DFT results

Within r2SCAN, Ag substituting for Pt (next to 8 Pt, 2 Sb and 2 Zn) in Pt6ZnSb in P4/mmm (1 in 24) is found to have a density of electronic states g(E) within roughly 0.4 eV on either side of the Fermi level of 0.439 states/eV per atom.
Neutral antisite Cd on the Te sublattice (Cd_Te) (site 1 of 5) in MgCd₅STe₅ in P3m1 (36-atom cell) was studied in BEEF-vdW (remark: doubtful: the moment doesn't fit the electron count, so bands are partly filled on this k-mesh), where its M_tot per cell equals 0.666 μ_B and its maximum local spin moment equals 0.067 μ_B.
Within HSE06, H substituting for O (site 1 of 6) in Y4Zr3O12 in P-1 (1 in 24) is found to have a substitutional energy of 5.73 eV.
Zn₄SSe₂Te in R3m was studied in Stillinger-Weber (force field), where its Voigt–Reuss–Hill shear modulus equals 36.12 GPa, its E_Hill equals 95.35 GPa, its single-crystal elastic constant C11 equals 153.5 GPa, its single-crystal elastic constant C12 equals 71.72 GPa, its single-crystal elastic constant C13 equals 55.59 GPa and its single-crystal elastic constant C33 equals 128.1 GPa.